Simulation summary

monoclinic NaAuSe2 in No. 14 was studied in DFT-PBEsol, where its formation energy equals -0.49 eV per atom.
Within DFT-PBEsol, the point defect Al_i× in tetragonal ordered In0.2Al0.8Sb in No. 119 (vs. pure elements, 30 atoms/cell) is found to have a formation energy of 1.96 eV.
Within HSE06+D3, alpha-ZrI2 is found to have a calculated band gap of 0.68 eV. As measured, ZrI2 (P21/m) has a band gap of 0.1 eV (α (β-MoTe2 type), approximate, electrical).
The point defect v_Sb× in orthorhombic K4Ag2SbBi in No. 38 (supercell size: 32 atoms) was studied in HLE16 (remark: doubtful), where its net spin moment of the cell equals 0.998 μB.